Computed values

Compound & Symmetry & System & Method & Result \\
\hline
Ag$_3$Zn$_4$Ga & #123 & - & r2SCAN & ΔH$_f$ 0.0 eV/atom \\
TlIn$_5$S$_7$ & #11 & - & r2SCAN & In–S nearest-neighbor distance 2.52 Å; Tl–S nearest-neighbor distance 3.11 Å \\
filled skutterudite EuRu$_4$Sb$_{12}$ & - & 151Eu nuclear gamma resonance (NGR) spectrum & r2SCAN & europium isomer shift referenced to EuF$_3$ -12.3 mm/s; quadrupole coupling eQV_zz at the Eu site 0.00 mm/s \\
NaScCl$_4$ & #15 & - & HSE06 & calculated electronic band gap 5.0 eV \\